Calculated properties

crystal  symmetry  case  experiment  method  remark  result
orthorhombic F14 Ge1 Si1 Tl6  #65  -  -  r2SCAN  -  conduction-band effective mass 0.49 m₀
V6SnSb  Pm-3  -  -  PBE  -  formation energy from the elements -0.15 eV/atom
orthorhombic Al6 As2 In1 Sb5  #44  -  -  PET-MAD-S 1.6 (machine-learned potential)  -  lowest optical phonon frequency at Γ (imaginary shown as negative) 37.93 cm-1
trigonal Ga3 In1 S2 Se2  #156  under uniaxial strain of -1.5% in the [1-100] direction  -  PBE+D3(BJ)  -  average transverse strain 0.346 %
orthorhombic Hf1 O8 Zr3  #38  ε_biax = +0.75% in the (001) plane  -  PET-OMAD-S+D3(BJ) (machine-learned potential)  -  volume per atom 10.9 Å³ per atom
fluorite-type silica  -  -  -  LDA  doubtful: it includes the strain energy of another functional's geometry  energy relative to the P212121 phase 1090 meV/atom
monoclinic Al2 Ga1 N3  #8  Cm-ordered, unlike-pair fraction 50%  -  PBE  -  volume per atom 11.0 Å³ per atom
LiTl2VF6  C2/c  -  -  PBE+U  -  calculated gap between occupied and unoccupied bands at the sampled k-points (may overestimate the band gap, reported as 0 below 0.1 eV) 2.46 eV
Zr2InC MAX phase  -  under uniaxial strain of -3% in the [0001] direction  -  r2SCAN  -  D(E) averaged from about 0.2 eV below to about 0.2 eV above E_F 0.280 states/eV per atom
hexagonal F9 Fe2 Rb3 Zn1  #194  -  -  PBE+U  -  lattice constant a 6.092 Å; cell length c 14.62 Å
hexagonal Ag1 As1 Ba1  #194  -  -  MACE-MPA-0 (machine-learned potential)  -  Hill shear modulus 27.79 GPa; Hill-averaged Young's modulus 68.19 GPa; C11 96.02 GPa; C12 29.37 GPa; C13 19.88 GPa; C33 58.26 GPa
tetragonal Hf2 O8 Si1 Ti1  #119  under uniaxial strain of -2.4% in the [110] direction  -  optB88-vdW  -  volume per atom 11.4 Å³ per atom
orthorhombic Ba1 Ga1 Gd1  #62  -  -  PBE+U  -  formation energy from the elements -0.29 eV/atom
MnMgOS  Cm  on the lattice of MnFeOS  -  PBE  -  largest atomic spin magnetic moment 4.255 μ_B
hexagonal Ge1 Sn1  #186  -  -  r2SCAN  -  lowest optical phonon frequency at Γ (imaginary shown as negative) 41.30 cm-1
monoclinic Ge1 N4 Si2  #6  +1.12% [001]/[010] shear strain  -  GFN1-xTB (tight binding)  -  E_strain 0.289 meV/atom; σ_shear 0.705 GPa
monoclinic Se5 Ta1 V1  #6  ε_biax = -1% in the (001) plane  -  PBE+D3(BJ)  -  longest V–X distance (X = first-shell neighbor) 2.343 Å; lattice strain perpendicular to the (001) planes 0.274 %
GaBAsSb  Pmm2  -  -  PET-OMat-S (machine-learned potential)  -  formation energy from the elements 0.18 eV/atom
KSrBr3  P4/mbm  -  -  r2SCAN  -  conduction-band effective mass 0.39 m₀
orthorhombic As1 Mo1 P1  #36  under uniaxial strain of +3.6% in the [100] direction  -  PBE  -  D(E) averaged from about 0.2 eV below to about 0.2 eV above E_F 0.220 states/eV per atom; E_strain 13.47 meV/atom; tension-positive uniaxial stress 7.414 GPa
monoclinic Mo1 Te4 W1  #6  -  -  optB88-vdW  -  volume per atom 26.6 Å³ per atom
hexagonal Ge3 N8 Sn3  #174  -  -  PBE  doubtful  hole effective mass (harmonic mean over directions) 1.918 m₀
hexagonal Re1 S2 Se2 W1  #187  -  -  PBE+D3(BJ)  -  formation energy from the elements -0.46 eV/atom
rhombohedral B1 In1 Sb2  #160  -  -  PET-MAD-S 1.6 (machine-learned potential)  without LO-TO splitting  highest-frequency Γ mode without LO–TO splitting 543 cm-1
β-Zn2P2O7  C2/m  -  Zn2P2O7 (α, C2/c): density 4.13 g/cm³ (single crystal, X-ray density, X-ray diffraction)  PBE  -  lattice constant a 6.675 Å; b-axis length 8.390 Å; cell length c 4.568 Å; mass density 4.100 g/cm³; mean NN distance 1.633 Å; conventional-cell β 105.2 deg
tetragonal Ba1 Hf2 O6 Sr1  #123  -  -  PBE  -  volume per atom 14.7 Å³ per atom
orthorhombic Cu1 Rh1  #51  under uniaxial strain of -1.2% in the [010] direction  -  PBE  -  longest Cu–X distance (X = first-shell neighbor) 2.691 Å
rhombohedral C1 N1 Ta1 Ti1  #160  at 6 GPa  -  LDA  -  D(E) averaged from about 0.2 eV below to about 0.2 eV above E_F 0.314 states/eV per atom; average band velocity magnitude at E_F 7.088 10⁵ m/s
SiSn  R3m  +5.4% shear strain between [1-100] and [11-20]  -  r2SCAN  -  D(E) averaged from about 0.2 eV below to about 0.2 eV above E_F 0.082 states/eV per atom
tetragonal Bi3 Eu1  #123  ε_biax = -1.5% in the (001) plane  -  PBEsol  -  mass density 10.94 g/cm³; lattice strain perpendicular to the (001) planes 2.184 %
orthorhombic Ba1 O6 Ru2 Sr1  #44  -  -  r2SCAN  -  net spin moment 0.40 μB/atom
ScInN2  Pmmn  -  -  HSE03  -  calculated minimum direct energy gap 2.704 eV